At the r2SCAN level, Cu substituting for Al at the Σ7 (321)[-111] symmetric tilt grain boundary in CsCl-type RuAl (substituting for Al 2.2 Å from the boundary plane, one solute atom per 1.00 nm²) (remark: not checked against measurements) shows a solute segregation energy, referenced to a substitutional site in bulk RuAl (negative values favour segregation) of -0.31 eV.